DFT results

MACE-MPA-0 (machine-learned potential) gives NbVCS (space group R3m) an atomic volume of 12.8 Å³ per atom.
PBE gives B2 AlCo (space group Pm-3m) an atomic volume of 11.6 Å³ per atom.